Calculated properties

| compound | symmetry | case | theory | remark | result |
|---|---|---|---|---|---|
| Heusler HfPd2Sn | Fm-3m | - | DFT (r2SCAN) | - | D(E) averaged from about 0.4 eV below to about 0.4 eV above E_F 0.375 states/eV per atom |
| intermetallic MnFeCoNi | I-4m2 | Al on the Ni site, doped with 20% aluminum | DFT (PBEsol) | doubtful | D(E) averaged from about 0.4 eV below to about 0.4 eV above E_F 1.280 states/eV per atom; electron spin polarization in an energy window around E_F 12.29 %; net spin magnetization integrated over the cell 19.07 μ_B; largest atomic spin magnetic moment 2.183 μ_B |
| Mg2Sc2Ag3Zn | P-4m2 | Cd substituting for Mg, 25% Cd | hybrid DFT (HSE06) | - | D(E) averaged from about 0.4 eV below to about 0.4 eV above E_F 0.477 states/eV per atom |
| intermetallic Yb2Sn | P63/mmc | neutral Sn-on-Yb antisite (11-fold site), simulation box of 36 atoms | DFT (r2SCAN) | - | D(E) averaged from about 0.4 eV below to about 0.4 eV above E_F 0.169 states/eV per atom |